DFT results

- BaSrRhCu (R3m, No. 160): r2SCAN+rVV10 mean Ba Bader volume 40.0 Å3, mean Sr Bader volume 38.8 Å3, mean Rh Bader volume 29.9 Å3, mean Cu Bader volume 20.8 Å3
- ThH2Po (Pmmn, No. 59): DFT-r2SCAN mean Th Bader volume 21.2 Å3, mean H Bader volume 6.9 Å3, mean Po Bader volume 35.5 Å3
- Ag3AsO4 (silver arsenate) (R3c, No. 161): DFT-r2SCAN mean Ag Bader volume 18.8 Å3, mean As Bader volume 7.7 Å3, mean O Bader volume 12.9 Å3
- Pt2CuZn4 (P21/c): DFT-r2SCAN mean Pt Bader volume 21.2 Å3, mean Cu Bader volume 13.8 Å3, mean Zn Bader volume 12.7 Å3
- BiMo2O7(O3) (P21/m): r2SCAN+rVV10 mean Bi Bader volume 17.1 Å3, mean Mo Bader volume 10.1 Å3, mean O Bader volume 14.5 Å3
- Pd2Ag5Au4 (P2/m, No. 10): DFT-r2SCAN mean Pd Bader volume 15.5 Å3, mean Ag Bader volume 16.7 Å3, mean Au Bader volume 19.0 Å3
- AuInS2 (P21): r2SCAN+rVV10 mean Au Bader volume 28.7 Å3, mean In Bader volume 16.2 Å3, mean S Bader volume 25.8 Å3
- ordered LaGe0.25Si0.75 (Cm, No. 8): DFT-r2SCAN mean La Bader volume 25.2 Å3, mean Ge Bader volume 27.6 Å3, mean Si Bader volume 26.8 Å3
- MgZrTeO6 (P-31c, No. 163): DFT-r2SCAN mean Mg Bader volume 5.3 Å3, mean Zr Bader volume 10.2 Å3, mean Te Bader volume 8.4 Å3, mean O Bader volume 14.0 Å3
- ZnSb (zinc monoantimonide) (Imm2, No. 44): r2SCAN+rVV10 mean Zn Bader volume 17.8 Å3, mean Sb Bader volume 32.9 Å3
- Sr2AcTaN4 (Pmn2_1, No. 31): DFT-r2SCAN mean Sr Bader volume 19.4 Å3, mean Ac Bader volume 26.5 Å3, mean Ta Bader volume 13.2 Å3, mean N Bader volume 20.7 Å3
- CaSc(BO3)2 (R-3): DFT-r2SCAN mean Ca Bader volume 11.9 Å3, mean Sc Bader volume 8.4 Å3, mean B Bader volume 1.5 Å3, mean O Bader volume 15.0 Å3
- DyNiAl2 (Cmcm, No. 63): DFT-r2SCAN mean Dy Bader volume 17.4 Å3, mean Ni Bader volume 26.3 Å3, mean Al Bader volume 13.3 Å3
- ordered Hf0.25Ti0.75N (Cmmm, No. 65): DFT-r2SCAN mean Hf Bader volume 10.2 Å3, mean Ti Bader volume 8.0 Å3, mean N Bader volume 11.6 Å3
- La2RhCu (P2_1/m, No. 11): DFT-r2SCAN mean La Bader volume 23.9 Å3, mean Rh Bader volume 27.4 Å3, mean Cu Bader volume 22.1 Å3
- Sc5Hf5Si6 (Amm2, No. 38): DFT-r2SCAN mean Sc Bader volume 12.6 Å3, mean Hf Bader volume 17.3 Å3, mean Si Bader volume 25.8 Å3
- BiInV2O8 (P-3m1): DFT-r2SCAN mean Bi Bader volume 17.7 Å3, mean In Bader volume 12.1 Å3, mean V Bader volume 7.7 Å3, mean O Bader volume 16.4 Å3
- Pd3Cu12Au (P4/mmm, No. 123): DFT-r2SCAN mean Pd Bader volume 15.6 Å3, mean Cu Bader volume 11.3 Å3, mean Au Bader volume 17.9 Å3
- ScNiCu2 (I-4m2, No. 119): DFT-r2SCAN mean Sc Bader volume 9.8 Å3, mean Ni Bader volume 14.7 Å3, mean Cu Bader volume 14.3 Å3
- HgSnBi2 (R-3m, No. 166): r2SCAN+rVV10 mean Hg Bader volume 27.8 Å3, mean Sn Bader volume 28.2 Å3, mean Bi Bader volume 31.4 Å3
- LiCoGe (P4/nmm, No. 129): DFT-r2SCAN mean Li Bader volume 3.7 Å3, mean Co Bader volume 13.8 Å3, mean Ge Bader volume 26.3 Å3
- C15H10N4O2 (P-1, No. 2): r2SCAN+rVV10 mean C Bader volume 9.7 Å3, mean H Bader volume 6.0 Å3, mean O Bader volume 14.7 Å3, mean N Bader volume 13.0 Å3
- La6TeSe3S2 (C2/m): r2SCAN+rVV10 mean La Bader volume 23.5 Å3, mean Te Bader volume 38.7 Å3, mean Se Bader volume 33.0 Å3, mean S Bader volume 29.1 Å3
- CaCuGe2O6 (P2_1/c, No. 14): r2SCAN+U mean Ca Bader volume 11.9 Å3, mean Cu Bader volume 9.2 Å3, mean Ge Bader volume 7.4 Å3, mean O Bader volume 13.6 Å3
- SrCu2In3 (P6/mmm, No. 191): DFT-r2SCAN mean Sr Bader volume 20.6 Å3, mean Cu Bader volume 18.0 Å3, mean In Bader volume 25.2 Å3
- CuMnNp2O8 (P-1, No. 2): r2SCAN+U mean Cu Bader volume 9.7 Å3, mean Mn Bader volume 8.6 Å3, mean Np Bader volume 14.7 Å3, mean O Bader volume 12.7 Å3
- La2MnPt9 (P4/mmm, No. 123): DFT-r2SCAN mean La Bader volume 16.6 Å3, mean Mn Bader volume 9.9 Å3, mean Pt Bader volume 18.6 Å3
- BiAl2Te4 (P4/nnc, No. 126): r2SCAN+rVV10 mean Bi Bader volume 32.6 Å3, mean Al Bader volume 8.2 Å3, mean Te Bader volume 45.4 Å3
- YScCu4 (Immm, No. 71): DFT-r2SCAN mean Y Bader volume 15.2 Å3, mean Sc Bader volume 11.7 Å3, mean Cu Bader volume 18.6 Å3
- ScHf2N2 (Immm, No. 71): DFT-r2SCAN mean Sc Bader volume 10.9 Å3, mean Hf Bader volume 16.8 Å3, mean N Bader volume 12.9 Å3
- Ca4RhPt (C2/c): DFT-r2SCAN mean Ca Bader volume 17.5 Å3, mean Rh Bader volume 39.6 Å3, mean Pt Bader volume 51.6 Å3
- YPtGa2Al4 (P4/mmm, No. 123): DFT-r2SCAN mean Y Bader volume 17.1 Å3, mean Pt Bader volume 38.8 Å3, mean Ga Bader volume 28.1 Å3, mean Al Bader volume 8.3 Å3